DFT results

Compound & Symmetry & Theory & Result \\
\hline
NaCd & Fd-3m & DFT (r2SCAN) & density 4.69 g/cm³; energy above competing phases 10 meV/atom; cohesive energy 1.18 eV/atom; states at Fermi level 0.40 per eV per atom \\
BaCe(PO4)2 & C2/m & r²SCAN+rVV10 & density 4.28 g/cm³; energy above competing phases 70 meV/atom; cohesive energy 6.10 eV/atom \\